DFT results

PBEsol run on Mg substituting for Al at the Σ3 (111)[1-10] symmetric tilt grain boundary in CsCl-type NiAl, 1.76 solute atoms per nm² (remark: not checked against measurements) finished: segregation energy from the same sort of site in bulk NiAl (negative if bound) (most stable site) = -0.31 eV